N occupying the oxygen site in underdense a-InGaZnO4 (ρ = 5.24 g cm⁻³), at an O site originally bonded to Ga at 1.82 Å, Zn at 1.90 Å, In at 2.11 Å by DD-PBE0 (remark: a learned potential made the glass; not checked against measurements, and a related check on crystals missed; one site in one model; includes a lasting rearrangement of the glass) => trap depth Ec − Et (+/-) 1.76 eV, trap level Et − Ev (+/-) 2.16 eV